{"compound": "MgCu5Zn2", "space_group": "P4/mmm", "method": "DFT (r2SCAN)", "average volume per atom [Å^3/atom]": 13}
{"compound": "Nb2WMo2", "space_group": "Cmcm", "method": "DFT (r2SCAN)", "real dielectric function ε_1(633 nm)": -4.4, "Im(ε) at 633 nm": 25}
{"compound": "Ra2LaIrO6", "space_group": "Fm-3m", "method": "DFT (r2SCAN)", "average volume per atom [Å^3/atom]": 16}
{"compound": "LaPd2AsP", "space_group": "P4/nmm", "method": "DFT (r2SCAN)", "bare Drude plasma energy [eV]": 4.00, "lowest principal unscreened plasma frequency [eV]": 2.99, "lowest bulk plasmon energy [eV]": 15.12, "opaque-surface solar absorptance α_sol [%]": 46, "daylight transmittance of a 10 nm film [%]": 34, "width of the photon-energy range with hyperbolic dispersion [eV]": 0.00}
{"compound": "C8H5F3N2O", "space_group": "P-1", "method": "r2SCAN+rVV10", "average Bader volume of C [Å3]": 8.4, "average Bader volume of H [Å3]": 5.4, "average Bader volume of O [Å3]": 16.8, "average Bader volume of N [Å3]": 16.9, "average Bader volume of F [Å3]": 14.1}
{"compound": "ZnAl", "space_group": "R-3m", "method": "DFT (r2SCAN)", "width of the photon-energy range with hyperbolic dispersion [eV]": 0.00, "average interband dielectric loss factor ε″ over the 800–2500 nm band": 57}
{"compound": "CsAlTiO4", "space_group": "Imm2", "method": "DFT (r2SCAN)", "r2SCAN band gap before spin-orbit correction [eV]": 4.51}
{"compound": "Ca2MnNi4Ge3", "space_group": "P-4m2", "method": "DFT (r2SCAN)", "maximum ρλ over the transport axes [×10⁻¹⁶ Ω m²]": 70.8}
{"compound": "BaTiIrO6", "space_group": "P312", "method": "DFT (r2SCAN)", "E_hull [meV per atom]": 35, "cohesive energy of the solid [eV/atom]": 5.63, "mass density [g/cm3]": 5.85, "formation energy with SOC [eV/atom]": -2.203}
{"compound": "MnPtCl6", "space_group": "C2", "method": "r2SCAN+U+rVV10", "elastic stiffness constant C11 [GPa]": 47.4, "elastic stiffness constant C12 [GPa]": 17.0, "elastic stiffness constant C13 [GPa]": 8.1, "elastic stiffness constant C22 [GPa]": 49.0, "elastic stiffness constant C23 [GPa]": 6.2, "elastic stiffness constant C33 [GPa]": 25.7}
{"compound": "La4Pt3Cu", "space_group": "Pmm2", "method": "DFT (r2SCAN)", "real dielectric function ε_1(633 nm)": 0.92, "Im(ε) at 633 nm": 11}
{"compound": "Ti2V2In", "space_group": "I4/mmm", "method": "DFT (r2SCAN)", "R(450 nm) [%]": 54, "R(550 nm) [%]": 52, "R(633 nm) [%]": 53, "R(650 nm) [%]": 53}